Simulation summary

Crystal & Case & Functional & Remark & Frozen-atom removal energy (to take neutral O far away with every atom frozen) [eV] \\
\hline
hydroxylated m-HfO2(001) (7.6 bridging OH nm⁻²) & recoil ejection of O from the surface, O bonded to 2 Hf atoms of the slab and 0.78 Å lower than the highest atom, initial velocity along the outward normal, 1.06 nm² supercell, T = 0 K & r2SCAN+rVV10 on r2SCAN geometries & not checked against measurements & 9.78 \\